* an extra V atom in amorphous Ta50C25N25, relaxed from the largest voids, mean over sites: RPBE on r²SCAN geometries (remark: not checked against measurements; a learned potential made the glass; an estimate, as the glass settled further at some sites; the glass settled further at some sites) solution energy relative to bulk V -0.64 eV
* bare InP(110) surface, etch step ClF3(g) → ClF2 (on 2 In) + F (on 1 P) (ClF3 breaking its Cl-F bond), surface unit cell of 1.47 nm²: r²SCAN+rVV10 (remark: not checked against measurements; no saddle was found) energy barrier from the start of the reaction path 0.00 eV
* the gas-phase abstraction WH2Cp2 + O → WHCp2 + OH: ωB97M-V//ωB97X-D3(BJ) (remark: this method missed its lab check on activation energies; the saddle lies below the separated products; strong spin-orbit coupling is left out) activation enthalpy at 298 K relative to the separated reactants on the triplet surface -161.1 kJ mol⁻¹
* amorphous-phase Y2Si2O7, one H2O molecule, at one cell's bottleneck, in a ring of 3 Y, 3 Si and 6 O atoms, centred 1.95 Å from the nearest atom of the undisturbed glass, closest contact H to O 1.47 Å, at the transition state: r²SCAN+rVV10 (remark: a learned potential made the glass; for the intact gas, which may also react with the glass; a lower path may be missing) 7th highest harmonic normal-mode frequency of the gas species with the glass network fixed 410 cm-1, 8th highest harmonic normal-mode frequency of the gas species with the glass network fixed 370 cm-1
* perovskite CaTiO3 with 1 substitutional Zn_Ti and 1 V_O in 8 formula units, lowest-energy configuration found, zero stress, space group P1, pseudocubic axes a ≤ b ≤ c, single-domain response at 0 K and constant strain: r²SCAN+rVV10 with PBEsol's Born charges and ε∞ (remark: this method missed its lab check; the cell is polar, so this may be a frozen ferroelectric's response; r2SCAN+rVV10 overestimates undoped CaTiO3's permittivity) smallest principal value of the zero-frequency dielectric tensor 104, intermediate principal value of the static permittivity tensor 124, largest principal zero-frequency dielectric constant 135
* pristine Ru(10-10), ordered monolayer of the carboxylic acid C13H26O2 (R-COOH → RCOO* + ½ H2, R = dodecyl), packing density 3.49 molecules/nm², 2 per supercell: optB88-vdW on rev-vdW-DF2 geometries (remark: not checked against measurements) monolayer formation energy per molecule from the uncoated substrate and the vapor (negative values favorable) -3.19 eV
* amorphous InGaZnO4 with 6.9 OH per nm², Cl atom (in ClH2OSi; bonded to Si; accepting an H bond from O) of the adsorbed product of the step O-SiHCl2* + H2O → O-SiHCl(OH)* + HCl (earlier: SiHCl3 binds at O-H and loses Cl as HCl), coverage 0.86 per nm²: r²SCAN ΔSCF on r²SCAN+rVV10 geometries (remark: its lab check passed, but had no case like this; one small patch, and a learned potential made the glass; the surface is metastable, as it has a lower form; the product may have lower forms) Cl 2p3/2 core-level binding energy (CLBE, from the surface's pre-adsorption vacuum level, aligned to one measured peak) 204.43 eV
* single Au atom adsorbed on a free-standing 2H-WS2 monolayer at +2% biaxial strain: DFT-HSE06 (remark: not checked against measurements) binding energy of the free neutral atom to the sheet (positive if bound) 0.39 eV
* HF-induced splitting of SiH(GeH3)2-OH (SiGe model cluster) at its Si–O bond under aqueous conditions, microsolvated by 3 extra waters, 1 mol/L etchant, associative route: PBE0-D3(BJ)/SMD//B3LYP-D4 (remark: this method missed its lab check) activation free energy at 25 °C (largest rise from the reactants or any earlier minimum) 57.1 kJ mol⁻¹, log10 of the reaction rate per bond in 1/s from the Eyring equation at 25 °C with 1 M etchant 2.8
* Si2H6* → 2 SiH3* step on Mo(321) bearing an adlayer of 3.0 (CH3)3CN/nm², 1.67 nm² surface supercell: optB88-vdW//rev-vdW-DF2 (remark: the same calculation in rev-vdW-DF2 missed its lab check on clean surfaces' barriers; the layer has a lower arrangement that the search missed; the layer rearranges into a higher form than its reference, and a lower one may exist; the search may have missed a lower arrangement of the layer; the path may rise further; only an estimate, as no saddle converged; further bonds break past the saddle) E_TS − E(separately adsorbed products) 3.33 eV, apparent activation energy relative to the gas-phase reactant -1.59 eV
* bare TiN(100) surface, surface Ti atom (bonded to 5 N, and to O of the adsorbate; 0.1 Å above the adsorbate-free surface's top heavy atom; one of 2 alike) beside intact adsorbed SO2, 0.86 nm⁻² coverage: r²SCAN ΔSCF on r²SCAN+rVV10 geometries (remark: its lab check passed, but had no case like this; its calibration, in a metal, may not carry over) Ti 2p3/2 binding energy (referenced to the Fermi level, calibrated to one measured line) 455.33 eV
* CoCl2(10-14) with an extra CoCl2 formula unit, added Co atom (originally bonded to 4 Cl) carrying 2 acac (the surface has 2 Cl fewer), surface unit cell of 1.49 nm²: r²SCAN+rVV10 net Bader charge on the Co atom 1.37 e, total Bader charge on the ligands -1.31 e, outward displacement of the Co atom 0.62 Å, smallest bond length linking the cobalt atom to the surface 2.33 Å, N_b(Co–surface), remaining 1